DFT results

Fe_Ga point defect close to the interface of amorphous Al₂O₃ on amorphous InGa₃Zn₂O₈, layer: amorphous InGa₃Zn₂O₈, distance from interface 1: 0.4 Å, bonded atoms: 4 O
functional: HSE06
remark: one site in one model; this method missed its lab check
one third of the trace of the 57Fe hyperfine tensor A, atom with the most spin, charge state 0: -17.7 MHz